r2SCAN-D4//ωB97X-D3(BJ) gives the dissociation of WI3 into WI2 and I in the gas phase (remark: not checked against measurements) a bond dissociation energy at 0 K of 3.12 eV.
B2GP-PLYP-D3(BJ)//ωB97X-D3(BJ) predicts that the dissociation of MoHF2 into MoHF and F in the gas phase (remark: not checked against measurements) has a bond dissociation energy at 0 K of 5.37 eV.
PBE0-D3(BJ)//ωB97X-D3(BJ) predicts that the gas-phase dissociation TiCp(NH2)2 → Ti(NH2)2 + Cp (remark: not checked against measurements) has a bond dissociation energy at 0 K of 4.14 eV.
PBE0-D3(BJ)//ωB97X-D3(BJ) predicts that the gas-phase dissociation TeMe(SH) → Te(SH) + CH3 (remark: not checked against measurements) has a bond dissociation energy at 0 K of 2.15 eV.
r2SCAN-D4//ωB97X-D3(BJ) gives the dissociation of MoBr(CO) into Mo(CO) and Br in the gas phase (remark: not checked against measurements) a bond dissociation energy at 0 K of 4.22 eV.
r2SCAN-D4//ωB97X-D3(BJ) predicts that the dissociation of MoO2Cl(OH) into MoOCl(OH) and O in the gas phase (remark: not checked against measurements) has a bond dissociation energy at 0 K of 6.61 eV.
ωB97M-V//ωB97X-D3(BJ) predicts that the gas-phase dissociation Mo(NtBu)(NH2)2 → Mo(NtBu)(NH2) + NH2 (remark: not checked against measurements; a ground state's spin is unsure) has a bond dissociation energy at 0 K of 3.50 eV.
B2GP-PLYP-D3(BJ)//ωB97X-D3(BJ) gives the gas-phase dissociation InMe2Br → InMeBr + CH3 (remark: not checked against measurements) a bond dissociation energy at 0 K of 2.56 eV.